DFT results

[r²SCAN] La3Ti2Ge4N11 (No. 106): magnetic moment = 0.0 μB/atom
[r²SCAN] Ta2W3Sn2 intermetallic (No. 139): magnetic moment = 0.0 μB/atom
[r²SCAN0] CsPr2LuI2O12 (No. 148) (remark: 4f moments left out): magnetic moment = 0.0 μB/atom
[r²SCAN] LaTaO3(TeO3) (No. 33): magnetic moment = 0.0 μB/atom